Computed values

Crystal & Symmetry & Functional & Result \\
\hline
Nb₃AlN₂ & P6₃/mmc & HSE06 hybrid DFT & volume 12.9 A^3/atom \\
AlB₄N₅ & I4̄m2 & GFN1-xTB (tight binding) & B0 297 GPa \\